| compound | symmetry | system | theory | remark | result |
|---|---|---|---|---|---|
| amorphous Ta2O5 surface with an OH density of 4.7 nm⁻² | - | reaction O-Zr(C5H5)(NMe2)2* + H2O → O-Zr(C5H5)(NMe2)(OH)* + HNMe2 (co-reactant's ligand exchange; following O-H* + ZrCp(NMe2)3 → O-Zr(C5H5)(NMe2)2* + HNMe2; the grafted Zr is bonded to one O of the surface; one surface proton has also moved), lateral cell area of 1.27 nm² | rev-vdW-DF2//r2SCAN+rVV10 | r2SCAN+rVV10 missed its lab check on barriers; a barrierless path may exist; a lower path may exist; one patch of a glass that a learned potential made; the starting surface has a lower form | activation energy from an intermediate 0.65 eV; ΔE_TS with reactants at infinite separation as reference -0.39 eV |
| an N vacancy near the interface of SiO2 on the polar faces of GaN | - | 0.7 Å into the GaN from interface 2, the N face, (000-1), of GaN against SiO2, at a site bonded to 3 Ga + 1 Si | HSE06 hybrid DFT | one site in one model | net spin magnetic moment in charge state 0 1 μB; shortest interatomic distance across the vacant site, Si-Ga, for charge state q = 0 2.47 Å; max. Hirshfeld spin per atom (Ga, q = 0) 0.29 μB |
| gaseous Re(NH2NH)F5 | - | - | ωB97M-V//ωB97X-D3(BJ) | spin-contaminated | multiplicity of the electronic ground state 2 |
| RuO2 | P4_2/mnm | Ar_i migration, fastest direction: [001] | RPBE + harmonic transition-state theory on rescaled r2SCAN geometries and vibrations | not checked against measurements; run without spin, though r2SCAN would give the crystal moments; the small cell strains the interstitial, raising its energy; most of the impurity would be trapped at vacancies, so a measured diffusivity would be lower; reaching this path from the most stable site may cost more | log₁₀ D (D in m²/s) at 100 °C -22.5; log₁₀ D (D in m²/s) at 400 °C -15.9; log₁₀ D (D in m²/s) at 800 °C -12.9; activation energy for diffusion from the Arrhenius slope at 400 °C 1.09 eV; log10 of the diffusion pre-exponential factor D_0 (m²/s) at 400 °C -7.7 |
| HfO2 | Pca2_1 | silicon–silicon complex (Si_Hf–Si_Hf), charge +1, spin 1/2, about C1 symmetry, nucleus: Hf with 7 O at 2.03 to 2.29 Å, 3.71 Å from the atom with the most spin | DD-PBE0 on HSE06 geometries | a lower, rearranged state exists; the electron may be partly the host's own; the isotropic part lacks core polarization | Hf-177 isotropic HFCC -4.29 MHz; ¹⁷⁷Hf dipolar HFC A_dip (A∥ = A_iso + 2A_dip) -0.11 MHz |
| reaction Rh(cyclo[CCHCHCHCH])* → Rh* + cyclo[CCHCHCHCH]* on Si-terminated MnP-type RhSi(011) (axes b < a < c) precovered with 15.2 Si per nm² | - | lateral cell area: 1.58 nm² | RPBE//rev-vdW-DF2 | this method puts whole depositions too far uphill; the surface itself rearranges; an adsorbed state may be short-lived | reaction energy E_rxn, non-interacting separate adsorbates 0.31 eV |
| antiparallel bilayer of GaSe-type AlSe on HfSe2 in AbC AccA stacking | - | site order bottom to top, uppercase = anion, coherently strained layers | r2SCAN+rVV10 | not checked against measurements | interlayer distance between facing atomic planes 3.251 Å; dipole potential step (upper vacuum relative to lower vacuum) 74.7 mV; rigid-layer shear mode frequency 14.2 1/cm; rigid-layer breathing mode frequency 28.5 1/cm; transferred electron density Δn (bottom layer → top layer) -1.76 ×10¹² cm⁻² |
| transition-state structure for O diffusing into NbSi2(10-12) (Si termination) | - | weakest-bound atom of a 4.9 atoms/nm² O adlayer (5 per supercell), between its preferred adsorption site and its preferred subsurface site in the top 2.15 Å, others still adsorbed | rev-vdW-DF2 | the saddle leads to a state with another adatom moved | shortest d(O–Nb) 2.28 Å |